As measured, Al4C3 (R-3m) at ambient pressure has a band gap of 3.0 eV (approximate value). GW (G0W0 from PBE) predicts that rhombohedral Al4C3 (R-3m) (at 16 GPa) has a calculated VBM–CBM gap of 2.12 eV.